Simulation summary

When Ba2Er2O5 (C2/m) (+1.5% biaxial strain parallel to (010)) is calculated with PET-OMat-S+D3(BJ) (machine-learned potential), the strain energy is 2.843 meV/atom and the half-trace of the in-plane stress tensor (compression negative) is 1.709 GPa.

We ran DFT-LDA on Rb2NaP (P6_3/mmc) (+1.5% biaxial strain parallel to (0001)) and found that its strain energy is 1.755 meV/atom and its half-trace of the in-plane stress tensor (compression negative) is 0.596 GPa.

When In6NP4As (R3) (+2% biaxial strain in the (0001) plane) is calculated with DFT-LDA, the strain energy is 8.571 meV/atom and the half-trace of the in-plane stress tensor (compression negative) is 2.833 GPa.

We ran r2SCAN+rVV10 on SnZnS2 (R3m) (+0.75% biaxial strain parallel to (0001)) and found that its strain energy is 0.969 meV/atom and its half-trace of the in-plane stress tensor (compression negative) is 0.899 GPa.

When GeSe2 (I-42d) (-1.5% biaxial strain parallel to (110)) is calculated with DFT (PBEsol), the strain energy is 1.356 meV/atom and the half-trace of the in-plane stress tensor (compression negative) is -0.541 GPa.

When WMo8 (I4/mmm) (+2.4% biaxial strain in the (100) plane) is calculated with PET-MAD-S 1.6 (machine-learned potential), the strain energy is 19.80 meV/atom and the half-trace of the in-plane stress tensor (compression negative) is 8.474 GPa.

When Y2RuNiZn (Imm2) (+2% biaxial strain in (001), no Poisson relaxation) is calculated with MACE-MPA-0 (machine-learned potential), the strain energy is 9.042 meV/atom and the half-trace of the in-plane stress tensor (compression negative) is 3.547 GPa.

When CaBi2HfO6 (R3) (-3.6% biaxial strain in (0001), no Poisson relaxation) is calculated with MACE-MPA-0 (machine-learned potential), the strain energy is 38.78 meV/atom and the half-trace of the in-plane stress tensor (compression negative) is -12.54 GPa.